Computed values

We ran LAK with a full core hole on r2SCAN geometries on an O atom (neighbours In at 2.12 Å (which has 4 O), Ga at 2.12 Å (6 O), In at 2.13 Å (6 O), In at 2.42 Å (6 O); 2.21 Å from the defect) at an O vacancy (charge +2; the missing O was bonded to 3 In and 1 Ga; nearest metals In at 2.1 Å, Ga at 2.3 Å, In at 2.5 Å, In at 3.0 Å and Ga at 3.3 Å) in am-InGaZnO₄ (1 eV broadening, energy scale calibrated to ZnO's measured peak) (remark: not checked against measurements; a learned potential made the glass; includes a lasting rearrangement of the glass) and found that its peak cross-section of the O K-edge absorption (1st of 2 peaks) is 0.97 Mb and its peak cross-section of the O K-edge absorption (2nd of 2 peaks) is 0.46 Mb.